First-principles data

crystal  symmetry  system  theory  remark  result
hydrogen-terminated silicon (111) surface with one H on each topmost atom  -  one impact of a neutral 25 eV Ar atom, incident along the surface normal, aim point 0.1 Å from the topmost Si, trajectory 0.10 Å from H (1.5 Å above the top) and 0.10 Å from a top Si, T = 0 K, depth measured down from the topmost host atom (negative above)  r²SCAN molecular dynamics  one trajectory, not a mean  net potential-energy increase ΔE_p after 349 fs 11.26 eV
amorphous Ga-Zn-O with Ga:Zn = 2:1  -  O atom (bonded to 1 Ga and 3 Zn; to 2 Ga and 3 Zn without the defect; 2.38 Å from the defect) at an O vacancy holding one H (charge -1; as H on metal; the missing O was bonded to 2 Ga and 2 Zn; nearest metals Ga at 1.6 Å, Ga at 2.1 Å, Zn at 2.4 Å, Zn at 3.3 Å and Zn at 3.4 Å)  r²SCAN  not checked against measurements; a learned potential made the glass; metals trap two of the electrons; includes a lasting rearrangement of the glass; without the cell's charged background, about 0.2 eV higher per unit of positive charge; with the core hole its sign may differ  initial-state O 1s binding energy relative to the average for oxygen in the defect-free film 0.28 eV; initial-state chemical shift of the O 1s XPS binding energy from the same atom's defect-free value 0.13 eV
Al1 C1 Ta2  P63/mmc  vacancy-mediated Li diffusion, occupying the Al lattice site, associated with a missing Al atom  optB86b-vdW on r²SCAN geometries  not checked against measurements; activation energies built on it missed their lab check  migration energy in the (001) plane 0.81 eV; energy of the highest solute–vacancy exchange transition state above the lowest-energy solute–vacancy pair 0.81 eV
amorphous In-Zn-O with In:Zn = 1:5  -  Zn atom (neighbours O at 1.91, 1.93 and 2.02 Å; H at 1.71 Å; nearest metal Zn at 2.72 Å; 1.71 Å from the defect) at interstitial H (charge -1; as H on metal; nearest metals Zn at 1.7 Å, In at 1.9 Å, Zn at 2.7 Å, Zn at 2.8 Å and Zn at 3.0 Å)  r²SCAN ΔSCF  not checked against measurements; a learned potential made the glass; usually not the lowest form at this charge; includes a lasting rearrangement of the glass; without the cell's charged background, about 0.2 eV higher per unit of positive charge  Zn 2p core-level shift (CLS) from the mean Zn binding energy in the pristine film 0.12 eV
GaSb(110) at zero adsorbate coverage  -  etch step (*Sb)2(*SbH)GaBr → the surface without it + GaBr(g) (GaBr leaving; once the site has reacted with 1 HBr), 1.58 nm^2 surface supercell  HSE06-D3(BJ)//r²SCAN+rVV10  not checked against measurements; it's only for a move to another site; the saddle may be that of another motion  E_a 2.10 eV; reverse activation energy from the adsorbed products 0.87 eV; overall barrier height with desorption, max(E_j − E_i) for state j after state i 2.46 eV
monoclinic HfO2  -  N-vacancy pair (NO–VO), 3-fold Hf-coordinated O site (mean distance 2.08 Å) and 3-fold Hf-coordinated O site (mean distance 2.08 Å), total magnetic moment 0 μB for q = +3 and 1 μB for q = +2, metastable configuration for q = +3  r²SCAN  one charge is never the lowest (negative U); the carrier changes its orbital on the way; one vibration describes it poorly; the host also self-traps holes; such barriers missed their lab check, and real ones can be far lower  classical activation energy for hole capture at charge +2, from the CC diagram 0.60 eV
a-SiO2 with an areal fluorine density of 4.1×10¹⁴ cm⁻²  -  ligand transfer F* + Ga(CH3)3 → CH3* + GaF(CH3)2, which hands CH3 to a top Si atom (originally bonded to 3 O and 1 F), 1.45 nm^2 surface supercell  HSE06-D3(BJ)//r²SCAN+rVV10  not checked against measurements; one patch of a glass that a learned potential made; the surface is metastable, as it has a lower form  adsorption energy of the unreacted molecule (negative = exothermic) -0.65 eV; reaction energy ΔE = E(separated products) − E(separated reactants) 0.04 eV; reaction energy from the separated reactants to the adsorbed products, before desorption -0.52 eV; E_des of the gaseous product 0.56 eV
polar orthorhombic (Pca21) Hf0.5Zr0.5O2 with Sc on 6.25% of the cation sites and Cl on 3.12% of the anion sites  -  fully relaxed Hf15Zr15Sc2O62Cl2 supercell, one special quasi-random structure  r²SCAN+rVV10  -  average dynamical charge of Sc, Born (transverse) 3.92 e; average dynamical charge of Hf, Born (transverse) 5.25 e; average dynamical charge of Zr, Born (transverse) 5.31 e; average dynamical charge of O, Born (transverse) -2.64 e; average dynamical charge of Cl, Born (transverse) -1.16 e
aqueous reaction with reactants SiF3(CH2F) and H2O and products CH3F and SiF3(OH)  -  non-ionized species at 1 mol·L⁻¹ in pure water, solvent not modeled explicitly  ωB97M-V/C-PCM//B3LYP-D4  checked against only a few measurements  Δ_rG(25 °C) -129.6 kJ mol⁻¹
ferroelectric orthorhombic (Pca2_1) Hf0.5Zr0.5O2(111) sandwiched between short-circuited Ir(111) electrodes  -  6 cation planes thick, ordered alloy, fcc Ir strained to fit the film, abrupt single-domain model, polarization counted from cubic fluorite, with 1/2 O added and 1/2 H added for each outermost cation at its top interface  LDA on r²SCAN+rVV10 geometries  not checked against measurements  change in mean electron barrier of both interfaces on polarization reversal (P_up − P_down) 0.11 eV; E_up − E_down per unit area -0.31 J m-2
pristine ruthenium (0001) substrate  -  C atom (bonded to 2 H, N and C; one of 4 alike) of intact adsorbed SiH2(NEt2)2, 0.63 nm⁻² coverage  r²SCAN ΔSCF on r²SCAN+rVV10 geometries  its lab check passed, but had no case like this; at best metastable, as a reacted form is lower  C 1s core-level binding energy (CLBE, Fermi-level reference, aligned to one measured peak) 285.15 eV
amorphous GeSe  -  reaction Ge-Ge + HF → Ge-F + H-Ge of one molecule with one Ge-Ge bond, at one 2.62 Å bond picked for a low transition state, with the attacked Ge bonded to 2 Se and 2 Ge, and the leaving Ge to 1 Se and 2 Ge at angles of 81° and 101° to the bond, before the molecule comes  r²SCAN+rVV10  a learned potential made the glass  attacked-Ge Bader charge 0.50 e; Bader charge on the leaving Ge atom 0.44 e
germanium in place of an ruthenium atom in amorphous Ru80P20  -  site-averaged  r²SCAN  a learned potential made the glass  net atomic charge of Ge from Bader analysis 0.29 e; Bader volume of Ge 12.9 Å³; magnetic moment of Ge 0 Bohr magnetons; d_NN of Ge 2.49 Å
diamond-cubic Ge (Fd-3m) with 3.12% of its atoms replaced by V (1.4×10²¹ cm⁻³)  -  non-SOC calculation, ordered array of neutral impurities, host at its undoped r2SCAN lattice constants, conduction band edge defined at L  r²SCAN  not checked against measurements  ε̄_d(maj) − E_V of the V d level in the conduction band, majority spin 1.09 eV; E_d,min − E_V for the majority-spin V d level in the conduction band 0.65 eV; E_top(majority-spin V d, CB) − E_VBM 1.39 eV; occupancy of the V d level in the conduction band, majority spin 0.0 %; V character of the majority spin V d-derived conduction-band level 51 %
MgO(100) surface, no adsorbates or surface termination groups  -  reaction Si2Cl6 → SiCl3* + SiCl3* (dissociative adsorption; SiCl3 = trichlorosilyl), periodic surface cell, 1.41 nm²  r²SCAN+rVV10  this method missed its lab check on barriers  activation barrier from the start of the path 0.69 eV; E_TS − E(separated reactants) 0.19 eV; reverse barrier (from the adsorbed state) 1.98 eV; maximum uphill energy along the reaction pathway, from any state to any later one 0.69 eV
bare Pt(111)  -  F atom (bonded to Pt of the surface; F-surface Pt 2.03 Å) of reacted ClF3 (split into ClF (on Pt) and 2 × F (on Pt)), coverage 0.94 per nm²  r²SCAN ΔSCF on r²SCAN+rVV10 geometries  not checked against measurements; other products may be lower  ΔE_B(F 1s) + Φ(adsorbate-free surface), relative to the average over 3 F bonded to Cl in gaseous ClF3 -5.44 eV; initial-state part of the F 1s shift (relative to F bonded to Cl in gaseous ClF3, a mean over 3 such atoms, after adding the adsorbate-free surface's work function) -1.75 eV; final-state (screening) part of the F 1s shift (relative to F bonded to Cl in gaseous ClF3, a mean over 3 such atoms, after adding the adsorbate-free surface's work function) -3.69 eV
saturated GaN(10-10) with one Ga–NH2 bond per topmost Ga and one N–H bond per topmost N  -  band of the antisymmetric N-H stretch of weakly hydrogen-bonded NH2 bonded to Ga (4 modes per cell) at the reacting site before the step N-H* + HfCl4 → N-HfCl3* + HCl, supercell cross-section 1.0 nm²  GGA-PBEsol  not checked against measurements; rough, from few k-points  infrared intensity per cell, sum of the two in-plane polarizations 100 km/mol
gas-phase ion-pair formation e⁻ + SeH(NMe2) → SeH⁻ + NMe2⁺ (rearranged) + e⁻  -  -  ωB97M-V//ωB97X-D3(BJ)  not checked against measurements  thermodynamic threshold energy at 0 K 5.65 eV
GaN:Ca,Hf (16.7 and 16.7 cat%, respectively), layered hexagonal structure with the layers fixed flat  -  epitaxially strained to the (0001) plane of the wurtzite phase at +2% biaxial strain, single Ga32Ca8Hf8N48 SQS  r²SCAN+rVV10  -  effective coordination number of N 3.3; average bond length of N 1.977 Å
ZnO (space group P6_3mc) doped with 5.9×10²⁰ cm⁻³ of Sr replacing 1.39% of the Zn atoms  -  without spin-orbit coupling, periodic arrangement of neutral dopant atoms, undoped bulk r2SCAN cell dimensions  LAK on r²SCAN geometries  not checked against measurements  number of free carriers each dopant contributes to the host bands 0.00
protolytic elimination of HBr from TiBr4 + PH3 to form Ti(PH2)Br3 in the gas phase  -  -  transition-state theory with Eckart tunneling on r²SCAN-D4//ωB97X-D3(BJ)  the same calculation in ωB97M-V missed its lab check on rates  log₁₀[k_∞(100 °C)/(cm³ molec⁻¹ s⁻¹)] -32.4; log₁₀[k_∞(200 °C)/(cm³ molec⁻¹ s⁻¹)] -28.2; log₁₀[k_∞(300 °C)/(cm³ molec⁻¹ s⁻¹)] -25.4; log₁₀[k_∞(400 °C)/(cm³ molec⁻¹ s⁻¹)] -23.4
an α-In2Se3-type monolayer of In2SSe2 (S-In-Se-In-Se from the bottom)  -  the polar form is the one with its fourfold metal below, in a form with sixfold metals and the middle anion off-centre, on the polar form's lattice  r²SCAN  not checked against measurements  relative energy (polar phase set to zero) 15.95 meV per 5-atom cell
the aqueous cleavage of the Si-O bond of Si(OSiH3)2F-OSiH3 (a cluster model of SiO2) by water (helped by F⁻)  -  3 further explicit waters, etchant at 1 mol/L, associative path  ωB97M-V/C-PCM//B3LYP-D4  this method missed its lab check  relative Gibbs energy of intermediate 4 (adduct, 25 °C, separated reactants taken as zero) 40.0 kJ mol⁻¹; ΔG‡ of TS4 (Si–O bond scission) measured from the separated reactants at 25 °C 44.8 kJ mol⁻¹
F⁻-assisted H2O2 oxidation of the Si–H bond in SiF3-H in water  -  stepwise oxidation by 1 molar preassociated etchant with 3 added explicit waters  DLPNO-CCSD(T)/CBS//B3LYP-D4 plus ωB97M-V/SMD solvation  this method missed its lab check  G_rel of the reactant complex (RC) at 25 °C, with the infinitely separated reactants set to zero 23.7 kJ mol⁻¹; ΔG(INT1, adduct) at 25 °C relative to separated reactants 20.7 kJ mol⁻¹; ΔG(TS2, Si–O formation + H transfer) vs. separated reactants at 25 °C 37.8 kJ mol⁻¹; ΔG(separated reactants → adduct Int2) at 25 °C 12.4 kJ mol⁻¹; ΔG(TS3, Si–O cleavage) vs. separated reactants at 25 °C 14.1 kJ mol⁻¹; ΔG(INT3, adduct) vs. separated reactants at 25 °C 4.5 kJ mol⁻¹
first transition state in the aqueous oxidation of the Si-H bond of Si(OSiH3)(SiH3)2-H (a cluster model of silicon's native oxide) by H2O2 with HF  -  3 further explicit waters, etchant at 1 mol/L, its parts already together, multistep oxidation; at this point: Si-O forms and 3 H transfers  ωB97M-V/SMD//B3LYP-D4  -  Wiberg bond order (WBO) of the silicon–hydrogen bond to the leaving group 0.90; charge of the central Si in Knizia's intrinsic atomic orbital scheme 0.68 e; charge of the departing H atom in the intrinsic atomic orbital basis -0.17 e; Wiberg bond order of the Si–O bond being formed 0.44
reaction Si3H8* → SiH3SiH2SiH2* + H* on Si-terminated PtSi(011) (axes b < a < c) precovered with 3.8 CH3 per nm²  -  cell cross-section 1.58 nm^2  harmonic transition-state theory on rev-vdW-DF2  this method missed its lab check on clean surfaces' barriers  200 °C forward rate constant, log10(k/s⁻¹) 7.8; 300 °C forward rate constant, log10(k/s⁻¹) 8.4; 400 °C forward rate constant, log10(k/s⁻¹) 8.9; log10 k_b (s⁻¹ per site, unit coverages) at 300 °C -2.2
amorphous Si3N4 with 4.3 NH2 and 4.3 NH per nm²  -  etch step (*N)2(*NH)Si(NH2) + HF(g) → (*N)(*NH)SiF(NH2) + *NH (HF breaking the Si-N back bond (to *N)), at the Si that starts bonded to N at 1.71, N at 1.71, N at 1.81 and N at 1.85 Å, whose 1.85 Å bond breaks, 1.16 nm² cell  HSE06-D3(BJ)//r²SCAN+rVV10  its edge-sharing tetrahedra may be unusually reactive; one patch of a glass that a learned potential made; one site of one small amorphous model; the surface is metastable, as it has a lower form  computed band gap of the thin slab with adsorbed products, including surface states 4.44 eV
Al2 Sc1  Fd-3m  freestanding 0.8-nm-diameter nanowire oriented along the [110] direction, 15 atoms per unit cell, composition Al10Sc5, T = 300 K, transport along the wire axis  r²SCAN  not checked against measurements; magnetic here, unlike the bulk, perhaps spuriously; very sensitive to the Fermi level  ballistic conductance 1.09 G₀; ballistic conductance normalised to cross-sectional area 0.167 ×10¹⁵ S/m²; ballistic conductance per area normalized to the bulk value 0.306; (σ/τ)/(σ/τ)_bulk at equal constant τ 0.209; G↑/(G↑ + G↓) in the ballistic limit (↑ = majority spin) 35 %
vacuum-separated Hf0.5Zr0.5O2 (-111) slab containing 6 cation layers and constructed from the monoclinic structure (space group P21/c)  -  Hf and Zr in alternate planes, with 2 H2O taken up on each face, doped with 1 Si for Hf per 44 Å² cell, dopants in the middle layers  PBEsol on r²SCAN+rVV10 geometries  not checked against measurements  silicon doping energy ΔE for film + SiO2 (α-cristobalite) → doped film + HfO2 (monoclinic) 1.984 eV per Si
O substituted for the threefold N of a dangling bond backed by two Si and one Ga, near the interface of Si3N4 with the polar faces of GaN  -  Si3N4/GaN interface #1 (Ga-polar, (0001)), 1.4 Å on the amorphous Si3N4 side  HSE  one site in one model; shallow levels aren't counted; the defect moves or rebonds away from this site; the carrier is trapped on other atoms nearby  equilibrium trap charge state with the Fermi level at E_v of GaN 1 e; stable charge q at the GaN conduction-band edge Fermi level position 0.00 e
otherwise bare AlSb(110)  -  reaction H2(g) + CH3* → H* + CH4(g) (exchange with a surface group; the molecule's H atom bonds to the surface group's C atom, and the rest of the molecule stays on the surface) at a surface Al atom, with an H-terminated Sb neighbour, 1.61 nm² supercell  r²SCAN+rVV10  -  Bader charge on the reacting C atom in the transition state -0.68 e
VN  P-6m2  interstitial Fe  optB86b-vdW on r²SCAN geometries  not checked against measurements  dissolution energy of Fe, referenced to bulk Fe 7.36 eV